DFT results

r2SCAN run on V5Fe4B2 in Cmmm finished: bulk modulus = 155 GPa
r2SCAN run on Ti3Nb2Mn5 in C2/m, no. 12 (remark: the magnetic order is undecided) finished: largest atomic moment = 2.82 μB, magnetisation = 0.29 T, size of the spin polarisation at Fermi level = 1 %
PBEsol run on Ti2Mn4SnGe in P4/mmm, no. 123 finished: magnetic moment = 0.49 μB/atom
r2SCAN run on ruthenium monoboride in P63/mmc, no. 194 finished: density = 9.17 g/cm³, cohesive energy = 6.53 eV/atom, states at Fermi level = 0.236 per eV per atom
r2SCAN+rVV10 run on MgAuScSiS4 in P1, no. 1 finished: formation energy = -1.26 eV/atom
r2SCAN run on Cu3O4 in I41/a, no. 88 finished: density = 6.20 g/cm³, energy above competing phases = 56 meV/atom, cohesive energy = 3.90 eV/atom
r2SCAN run on Li2BaFeAlAs2P in Pmmn, no. 59 finished: largest atomic moment = 2.65 μB, magnetisation = 0.00 T, size of the spin polarisation at Fermi level = 0.00 %, lead of parallel spins over the best other order = -345 meV per magnetic atom
r2SCAN+rVV10 run on MgNbSe3 in P-1, no. 2 finished: volume = 22.4 Å³/atom
r2SCAN run on La6CoIn2 in I4/mmm, no. 139 finished: computed band gap = 0.00 eV
r2SCAN+rVV10 run on CsSrBi in Pnma, no. 62 finished: volume = 45.3 Å³/atom
r2SCAN run on FeCuC in P-3m1, no. 164 finished: density = 6.49 g/cm³, energy above competing phases = 117 meV/atom, cohesive energy = 5.27 eV/atom, states at Fermi level = 0.39 per eV per atom
r2SCAN run on YRuSn2 in Pbam, no spin finished: formation energy = -0.55 eV/atom
r2SCAN run on Sr2Ga3Si4 in I4/mmm, no. 139 finished: density = 4.29 g/cm³, energy above competing phases = 255 meV/atom, cohesive energy = 3.57 eV/atom, states at Fermi level = 0.32 per eV per atom
AFQMC on cohesion (against r2SCAN) run on wurtzite beryllia finished: correction by AFQMC to the cohesive energy = -0.11 eV per atom
vdW-DF3-opt2 run on BiB4N4 in R-3m, no. 166 finished: magnetic moment = 0.00 μB/atom
r2SCAN run on Co2Pd5GaS2 in I4/mmm, no. 139 finished: density = 9.21 g/cm³, energy above competing phases = 118 meV/atom, cohesive energy = 4.17 eV/atom, states at Fermi level = 0.37 per eV per atom